Simulation summary

alpha-cristobalite SiO2 (101) surface, single silanol coverage 4.9 /nm², reaction O-VOCl2* + H2O → O-VCl2(OH)2* (addition across a double bond; following O-H* + VOCl3 → O-VOCl2* + HCl; the grafted V is bonded to one O of the surface), 1.63 nm² cell
functional: ωB97M-V//r2SCAN+rVV10
remark: not checked against measurements
activation energy from the adsorbed state: 1.45 eV
apparent barrier referenced to separated reactants: 0.78 eV
reverse barrier height Eb,rev: 0.10 eV

4H-SiC(0001), with one OH on each top Si atom, reaction O-H* + TiCl4 → O-TiCl3* + HCl (first ligand exchange), 0.98 nm² cell
functional: HSE06-D3(BJ)//r2SCAN+rVV10 with a ωB97M-V cluster correction
remark: r2SCAN+rVV10 missed its lab check on barriers; a higher saddle may lie on the way; on the hexagonally stacked one of this polytype's two terraces
activation energy from the adsorbed state: 0.81 eV
E(TS) − E(separated reactants): 0.31 eV
reverse barrier from the adsorbed products: 1.18 eV
largest energy rise from any state to any later state along the reaction coordinate, including product desorption: 0.81 eV

a-Si3N4 surface model with 4.3 NH2 sites and 4.3 NH sites per nm², etch step (*N)Si(OH)3 + H2O(g) + H2O(g) → *NH + H2O(g) + Si(OH)4(g) (H2O breaking the last Si-N back bond, with a second H2O as the proton's relay; once the site has reacted with 2 H2O), at the Si that starts bonded to O at 1.62, O at 1.64, O at 1.64 and N at 1.75 Å, whose 1.75 Å bond breaks, 1.16 nm² cell
functional: HSE06-D3(BJ)//r2SCAN+rVV10
remark: r2SCAN+rVV10 missed its lab check on barriers; a higher saddle may lie on the way; a lower path may exist; its edge-sharing tetrahedra may be unusually reactive; one patch of a glass that a learned potential made; one site of one small amorphous model; the surface is metastable, as it has a lower form
activation energy from the adsorbed state: 2.39 eV
ΔE‡ measured from the separated reactants: 1.14 eV
reverse barrier from the adsorbed products: 2.74 eV

AlN(10-10) clean surface, reaction Mg(C5H5)2(g) → MgC5H5* + C5H5* (dissociative adsorption; MgC5H5 goes to the Al atom and C5H5 to the N atom) at two top atoms that face each other across a trough (bare Al and bare N), 1.23 nm² cell
functional: rev-vdW-DF2//r2SCAN+rVV10
remark: r2SCAN+rVV10 missed its lab check on barriers; a higher saddle may lie on the way; a lower path may exist; crowded by its periodic images; the saddle covers only part of the step
activation energy from the adsorbed state: 3.49 eV
apparent barrier referenced to separated reactants: 0.26 eV

otherwise H-terminated Ge(001)-(2×1), reaction GeH3SiH3(g) → GeH3* + SiH3* (dissociative adsorption) at the two atoms of one dimer (bare Ge and bare Ge), 2.56 nm² cell
functional: HSE06-D3(BJ)//r2SCAN+rVV10 with a ωB97M-V cluster correction
remark: r2SCAN+rVV10 missed its lab check on barriers
activation energy from the adsorbed state: 0.52 eV
apparent barrier referenced to separated reactants: -0.15 eV
reverse barrier height Eb,rev: 2.14 eV
ΔE‡_overall, largest rise from any state to a subsequent one: 0.52 eV

Si(110) with H termination away from the reaction site, reaction Ga(CH3)3(g) → Ga(CH3)2* + CH3* (dissociative adsorption) at two top atoms that face each other across a trough (bare Si and bare Si), 1.25 nm² cell
functional: r2SCAN+rVV10
remark: this method missed its lab check on barriers; no saddle was found; the barrier from the intact adsorbed state is unknown
activation barrier from the start of the path: 0.00 eV

hydroxylated monoclinic HfO2(-111), with 2.3 terminal OH and 2.3 bridging OH per nm², reaction O-H* + SiH3Me → O-SiH2Me* + H2 (first ligand exchange), 1.31 nm² cell
functional: rev-vdW-DF2//r2SCAN+rVV10
remark: r2SCAN+rVV10 missed its lab check on barriers
activation energy from the adsorbed state: 0.75 eV
E(TS) − E(separated reactants): 0.23 eV
reverse barrier from the adsorbed products: 1.37 eV
largest energy rise from any state to any later state along the reaction coordinate, including product desorption: 0.75 eV

amorphous-phase GaF3, ligand transfer F* + Sn(acac)2 → acac* + SnF(acac), which hands acac to a top Ga atom (originally bonded to 5 F), 1.39 nm² cell
functional: r2SCAN+rVV10
remark: this method missed its lab check on barriers; a lower path may exist; one site of one small amorphous model
activation energy from the adsorbed state: 0.60 eV
energy of the TS referenced to the separated reactants: -1.14 eV
reverse barrier from the adsorbed products: 1.17 eV

(100) surface of Si0.5Ge0.5 in the 2×1 reconstruction with one Cl at each end of every dimer, etch step (*Si)GeCl3 + *Si-Cl → *Si-*Si + GeCl4(g), where the two that stay were already bonded before the step (GeCl4 leaving, with a neighbour's Cl; once the site has reacted with 2 HCl), at the Ge that starts bonded to Cl at 2.15, Cl at 2.15, Cl at 2.15 and Si at 2.43 Å, whose 2.43 Å bond breaks, 1.22 nm² cell
functional: HSE06-D3(BJ)//r2SCAN+rVV10
remark: r2SCAN+rVV10 missed its lab check on barriers; includes the strain of a crowded layer; one random arrangement of the alloy
ΔE‡: 1.92 eV
overall activation barrier including desorption (largest uphill energy difference from any state to a later one): 2.14 eV

GaN(10-10) slab whose top Ga atoms each carry one NH2 and whose top N atoms each carry one H, reaction N-H* + WF6 → N-WF5* + HF (first ligand exchange), 0.99 nm² cell
functional: rev-vdW-DF2//r2SCAN+rVV10
remark: r2SCAN+rVV10 missed its lab check on barriers; other bonds change too
activation energy from the adsorbed state: 0.86 eV
E(TS) − E(separated reactants): -0.41 eV
reverse barrier from the adsorbed products: 1.06 eV

amorphous Al2O3 with 7.2×10¹⁴ F atoms/cm², ligand transfer F* + NbCl5 → Cl* + NbFCl4, which hands Cl to a top Al atom (originally bonded to 2 O and 2 F), 1.11 nm² cell
functional: r2SCAN+rVV10
remark: this method missed its lab check on barriers; a higher saddle may lie on the way; one patch of a glass that a learned potential made; the surface is metastable, as it has a lower form
activation energy from the adsorbed state: 0.68 eV
energy of the TS referenced to the separated reactants: -0.77 eV
reverse barrier from the adsorbed products: 0.14 eV
maximum energy climb along the path through desorption, from any state to a later one: 1.45 eV